First-principles data

| Compound | Space group | System | Functional | Remark | Result |
|---|---|---|---|---|---|
| Zr6RuTe2 | P-62m, no. 189 | - | HSE12s | - | N(E) within ~0.4 eV of E_F 0.586 states/eV per atom; modulus of rigidity (Hill average) 69.11 GPa; aggregate Young's modulus Y (VRH) 175.5 GPa; c11 214.6 GPa; c12 88.54 GPa; c13 85.69 GPa |
| Ta4Co7Ag | R-3m, no. 166 | - | r2SCAN+rVV10 | - | N(E) within ~0.4 eV of E_F 1.060 states/eV per atom; degree of spin polarisation around E_F -1.91 %; maximum local spin moment 1.643 μ_B |
| Ti4Ir7Si6 | Im-3m | Ta substituting for Ti, 1 in 8 | PBEsol | - | N(E) within ~0.4 eV of E_F 0.779 states/eV per atom |
| diiron silicide | P-3m1, no. 164 | antimony at the silicon position (Sb_Si), x_Sb = 25% | WC | - | N(E) within ~0.4 eV of E_F 0.766 states/eV per atom; degree of spin polarisation around E_F 18.18 %; net spin magnetic moment per cell 9.14 μ_B; maximum local spin moment 2.503 μ_B |
| Ca3Ni4Si4 | I-43m | neutral Ca vacancy, 33-atom cell | HSEsol | - | N(E) within ~0.4 eV of E_F 0.411 states/eV per atom |
| NbTa4Mo | P-1, no. 2 | - | PBEsol | - | N(E) within ~0.4 eV of E_F 1.050 states/eV per atom |
| Pt4SSe2Te5 | P3m1, no. 156 | neutral missing platinum atom (V_Pt) (site 2 of 4), periodic cell with 36 atoms | mBEEF | doubtful: the average over energy may be far from the value at the Fermi level itself, and can even change the other way | N(E) within ~0.4 eV of E_F 0.330 states/eV per atom |
| Ru3PtAl4 | Pmmm, no. 47 | gallium at the aluminum position (Ga_Al) (next to 6 Al, 2 Pt and 6 Ru), 1-in-16 replacement | r2SCAN+D3(BJ)-ATM+SOC | - | N(E) within ~0.4 eV of E_F 0.497 states/eV per atom |